Calculated properties

the reaction Mo(PhEt)2* → Mo(PhEt)* + PhEt* on Mo(321) precovered with 5.4 CO per nm², 1.67 nm² cell, PhEt: ethylbenzene; harmonic transition-state theory on rev-vdW-DF2 (remark: this method missed its lab check on clean surfaces' barriers; may be too fast, as any rise to the separated fragments isn't counted); common logarithm of the reaction probability per surface collision from the gas phase at 300 °C, layer blocking not included: 0.0
H$_{2}$O* decomposition to OH* and H* on the (0001) face of ruthenium carrying 2.5 acetylacetonate groups per square nanometer, 1.59 nm² cell, acac: acetylacetonate; harmonic transition-state theory on rev-vdW-DF2 (remark: this method missed its lab check on clean surfaces' barriers; any barrier to entering the layer is left out); common logarithm of the reaction probability per surface collision from the gas phase at 300 °C, layer blocking not included: -1.7